Simulation summary

- Ga6P5Sb(010) surface in Cm, monoclinic, d_slab = 5.9 Å: mBEEF (remark: doubtful: it includes the strain energy of another functional's geometry) specific surface energy 0.9 J m⁻²
- Mg2PN3 in Cmc21, orthorhombic, manganese substitutional on magnesium (MnMg), substituted fraction x = 1/16: HSE06 hybrid DFT lattice constant a 9.712 angstrom, unit-cell parameter b 5.647 angstrom, unit cell dimension c 4.717 angstrom, average of the 4 shortest interatomic distances from the doping site 2.129 angstrom, volumetric strain based on volume per atom 0.312 %
- K2CdSnS4(100) surface in C2, monoclinic, d_slab = 17.7 Å: mBEEF valence band maximum below the vacuum level 6.1 eV
- HfNi2Si2 in I4/mmm, Ga substituting for Ni, 1 in 10: r2SCAN+rVV10 energy of substitution 1.5 eV
- MgCdCoAs2O8 in P1, triclinic: PBEsol+SOC magnetic moment per atom 0.2 μB/atom
- AuZnGe in F-43m, cubic: optPBE-vdW average DOS within approximately ±0.2 eV of the Fermi level 0.296 states/eV per atom, average Fermi velocity 10.32 10⁵ m/s
- SrBi2HfSO5 in P1, triclinic: r2SCAN meta-GGA average distance between each S atom and its closest neighbour 2.577 angstrom
- Ca2ScPd3 in P4/mmm: r2SCAN+SOC formation energy -0.8 eV/atom
- Sr2MgSb2(100) surface in Cmc21, orthorhombic, d_slab = 9.5 Å: HSE06 hybrid DFT E_vac − E_CBM 2.9 eV
- 2H-CrS2 in P63/mmc, neutral S interstitial, 24-atom cell: HSE06 hybrid DFT calculated largest Eg near the Fermi energy 0.395 eV, calculated HOMO-LUMO gap 0.395 eV
- SrZn2AlSi in I4mm, (100) surface, 8.5 Å film: HSE12s calculated VBM–CBM gap 0.0 eV
- PdPtAg2O4 in P2/m: WC (remark: doubtful: it includes the strain energy of another functional's geometry) formation energy -0.3 eV/atom
- CdCl2 in R-3m, rhombohedral, nanosheet, thickness of 5 layers: HSE06@PBE valence band maximum below the vacuum level 8.9 eV
- Sc3HfC2S2 in P3m1, trigonal: HSE06 hybrid DFT average DOS within approximately ±0.4 eV of the Fermi level 0.218 states/eV per atom
- RhAl3 in P63/mmc, hexagonal: WC average DOS within approximately ±0.4 eV of the Fermi level 0.220 states/eV per atom
- Sn6Sb2TeSe3 in P-1, Cl substituting for Se (site 2 of 2), 1 in 9: optB88-vdW (remark: doubtful: it includes the strain energy of another functional's geometry) energy of substitution -1.4 eV
- SrRh2Bi2 in P21/m, monoclinic: MS0 average DOS within approximately ±0.2 eV of the Fermi level 0.597 states/eV per atom
- N5S5Cl in C2/c, C substituting for N (site 1 of 3), 1 in 20: r2SCAN+D3(BJ)-ATM total spin moment per cell 1 Bohr magnetons, maximum local spin moment 0.186 Bohr magnetons
- perite (PbBiO2Cl), (110) slab, d_slab = 10.2 Å: PET-MAD-S 1.6+D3(BJ) (machine-learned potential) specific surface energy 0.6 J m⁻²
- Nb2IrAl3 in P63/mmc, hexagonal: r2SCAN meta-GGA lattice constant a 5.178 angstrom, unit cell dimension c 7.985 angstrom, ρ_calc 8.221 g/cc, average nearest-neighbor distance ⟨dNN⟩ 2.615 angstrom, minimum distance between any two atoms 2.508 angstrom
- 3R-LiTiS2: r2SCAN+rVV10 average DOS within approximately ±0.4 eV of the Fermi level 0.533 states/eV per atom
- SrO2 in Immm, (100) surface, 10.5 Å film: r2SCAN+D3(BJ)-ATM valence band maximum below the vacuum level 3.4 eV
- ZrPtGe(11-20) surface in P63mc, hexagonal, d_slab = 8.6 Å: DFT-LDA E_vac − EF 4.7 eV
- SrMgBi2 in I4/mmm, tetragonal: MACE-MPA-0 (machine-learned potential) volume 33 A^3/atom
- K2Pb2AsSb in P3m1, trigonal: HISS effective mass of electrons 0.46 m_e
- Ti12Al6CN5 in P-31m, trigonal: DFT-LDA (remark: doubtful: it includes the strain energy of another functional's geometry) formation energy -1.4 eV/atom
- Au3Zn5Cu3 in Cm: r2SCAN+SOC (remark: doubtful: it includes the strain energy of another functional's geometry) formation energy -0.2 eV/atom
- Ag2CuAl2 in R-3m, rhombohedral: PET-OMat-S (machine-learned potential) elastic stiffness coefficient c44 18.97 GPa, Poisson's ratio νH in the Hill approximation 0.400, longitudinal acoustic velocity (polycrystalline average) 4.170 km/s, polycrystalline shear wave velocity 1.700 km/s, ΘD (elastic) 228.5 K
- Sr2Mg2Ag3AuZn2 in C2, monoclinic: r2SCAN meta-GGA (remark: doubtful: it includes the strain energy of another functional's geometry) ΔH_mix relative to SrMgAg2Zn (Imm2) and SrMgAu2Zn (Imm2) -14.44 meV per atom
- BaSi4O9 in P-6c2: HSE06 hybrid DFT lattice constant a 6.509 angstrom, unit cell dimension c 9.376 angstrom
- RbAgI2 in I-4m2, tetragonal, tellurium substitutional on iodine (TeI), substituted fraction x = 1/18: r2SCAN+D3(BJ) total spin moment per cell 1 Bohr magnetons, maximum local spin moment 0.429 Bohr magnetons
- BaAu2In in R-3m, neutral In interstitial, 32-atom cell, from the pure elements: GGA-PBEsol formation energy 0.3 eV